Computed values

With PBE+D4, we obtain for CdSe [#225] (relaxed from the rocksalt structure) a shear modulus (Hill average) of 32.22 GPa, a Young's modulus (Hill average) of 83.28 GPa and an energy relative to the wurtzite structure of 54.01 meV/atom. When CdSe (P63mc) is measured, the shear modulus is 15 GPa (polycrystal, 298 K) and the Young's modulus is 42 GPa.
With PET-OMat-S (machine-learned potential), we obtain for FeMnO6Sc2 [#146] (remark: not the ground state; without LO-TO splitting) a top optical phonon of 604 cm-1.